Calculated properties

| Formula | Symmetry | System | Method | Remark | Energy difference ΔE with respect to the P3m1 arrangement having 38% dissimilar-atom pairs [meV per atom] |
|---|---|---|---|---|---|
| ordered Cd₀.₅Hg₀.₅Te | P3m1, No. 156 | P3m1 order with 50% unlike pairs | LDA | doubtful: it includes the strain energy of another functional's geometry | 0.468 |
| ordered Mg₀.₃₇₅Zn₀.₆₂₅O | P3m1, No. 156 | P3m1 order with 25% unlike pairs | SevenNet-l3i5 (machine-learned potential) | - | 1.841 |